First-principles data

* amorphous SiO2 with 4.1 OH per nm², WF6 adsorbed on a full inhibitor layer of bis(dimethylamino)dimethylsilane (bound by SiMe2(NMe2)2 + H* → SiC4H12N* + C2H7N; 2.1 per nm²), less one molecule per cell,, 1.45 nm² cell: transition-state theory on r2SCAN+rVV10 (remark: not checked against measurements; one patch of a glass that a learned potential made; the reference layer relaxed to a lower form; the slab has a lower form; with estimated vibrations) log10 of the molecular desorption rate constant in s⁻¹ at 250 °C 12.5